Simulation summary

CH2 adsorbed on Sc/Si-terminated ScSi(010) (axes c < a < b) by rev-vdW-DF2 (remark: the program warned about an electronic state) -> shortest adsorbate-to-substrate C–Si bond distance 1.95 angstrom, shortest adsorbate-to-substrate C–Sc bond distance 2.41 angstrom, largest C-H bond length inside the adsorbate 1.12 angstrom
Pd on N's site in free-standing monolayer h-BN by r²SCAN+rVV10 (remark: not checked against measurements) -> formation energy when neutral (from fcc Pd and N2 gas) 7.31 eV
clean TiN(100) slab, N atom (in C9H24HfN3; bonded to 2 C and Hf) of the adsorbed product of the step Hf(NEtMe)4 → Hf(NEtMe)3* + NEtMe*, areal coverage of 0.86 per square nanometer by r²SCAN ΔSCF on r²SCAN+rVV10 geometries (remark: its lab check passed, but had no case like this; the product may have lower forms) -> initial-state N 1s chemical shift referenced to the substrate signal 0.65 eV
reaction cyclo[CCHCHCHCH]* → CHCHCHCHC* on Ru/Si-terminated CsCl-type RuSi(110) by rev-vdW-DF2 -> C···C distance in the TS, breaking bond 2.08 angstrom, abs(ν_imag) at the TS, rigid slab 387 cm-1, net adsorbate charge at the transition state from Bader analysis -1.12 e, ΔZPE‡ (forward) -0.07 eV
Si0.5Ge0.5(100)-(2×1), with one H on each dimer atom, N atom (in F2N; bonded to 2 F, and to Ge of the surface) of reacted NF3 (split into F2N (on Ge) and F (on Si)), coverage 0.82 per nm² by r²SCAN ΔSCF on r²SCAN+rVV10 geometries (remark: one random arrangement of the alloy; other products may be lower; less sure, as electrons probably drifted into a level that the hole pulls down) -> N 1s binding energy (referenced to the vacuum level of the adsorbate-free surface, calibrated to one measured line) 406.39 eV
amorphous Ga2O3, O vacancy (charge +1; the missing O was bonded to 3 Ga; nearest metals Ga at 1.7 Å, Ga at 2.0 Å, Ga at 2.8 Å, Ga at 3.1 Å and Ga at 3.4 Å) by LAK on r²SCAN geometries (remark: not checked against measurements; a learned potential made the glass; it may ionize in a larger cell; this form is never the stable one in HSE06) -> In, Ga and H hyperfine-induced ESR width (SD of the full spectrum about its centre) 82.8 mT, standard deviation of the full EPR spectrum due to In, Ga and H hyperfine splittings excluding the largest-contributing nucleus 48.9 mT, effective fraction of the ~180-atom cell over which the spin is delocalised (participation ratio) 0.052
m-ZrO2(-111) hydroxylated with 4.5 bridging OH nm⁻², bis(ethylcyclopentadienyl)ruthenium adsorbed on a full inhibitor layer of trimethoxy(propyl)silane (bound by Si(nPr)(OMe)3 + H* → SiC5H13O2* + CH4O; 2.3 per nm²), less one molecule per cell,, 1.33 nm² slab cell, gas phase at 10 Pa by transition-state theory on optB88-vdW//r²SCAN+rVV10 (remark: not checked against measurements; with estimated vibrations) -> log10(equilibrium coverage) of the molecularly adsorbed species at 250 °C, as a fraction of sites and with reactions neglected -1.3
the gas-phase ion-pair formation e⁻ + CoClBr2 → CoBr2⁺ + Cl⁻ + e⁻ by ωB97M-V//ωB97X-D3(BJ) (remark: not checked against measurements; a ground state's spin is unsure) -> thermochemical reaction threshold ΔE(0 K) 8.52 eV
gas-phase reaction Si(NCO)(NMe2)3 → Si(NMe2)3 + NCO by ωB97M-V//PBE0-D3(BJ) (remark: not checked against measurements) -> bond-breaking enthalpy at 298 K 536.5 kJ mol⁻¹, free energy change ΔG for the reaction at 298 K, 1 bar 483 kJ mol⁻¹, free energy change ΔG for the reaction at 500 K, 1 bar 446 kJ mol⁻¹, free energy change ΔG for the reaction at 700 K, 1 bar 408 kJ mol⁻¹
hafnium nitride in Fm-3m, #225, C randomly substituted for N, defect-to-lattice-site ratio 5.8:100, corresponding to 12% of the nitrogen positions by r²SCAN on PBEsol geometries -> N(E_F) 0.30 states/(eV atom)
HCl adsorbed on zinc-blende ZnS(110), with one H2S for each top Zn, a third of them split into SH and H, coverage 0.82 per nm², reacted: split into Cl (on Zn) and H (on S), 1 Cl-H bond opened by r²SCAN+rVV10 (remark: not checked against measurements; the surface is metastable, as it has a lower form; other products may be lower) -> ΔE_ads, reactive, from the gas phase (exothermic < 0) -0.56 eV
polar orthorhombic (Pca21) Hf0.5Zr0.5O2 with Sc on 6.25% of the cation sites and Ta on 6.25% of the cation sites, stress-free, one quasi-random Hf14Zr14Sc2Ta2O64 cell, single domain, axis 1 the long one and 3 along the polarization as counted from fluorite by DFT (PBEsol) (remark: not checked against measurements) -> stiffness tensor element c44 85 GPa, stiffness tensor element c55 87 GPa, stiffness tensor element c66 125 GPa